Calculated properties

compound & symmetry & functional & formation energy from the elements [eV/atom] \\
\hline
Mg8NiRh3 & C2/m & r2SCAN+rVV10 & -0.32 \\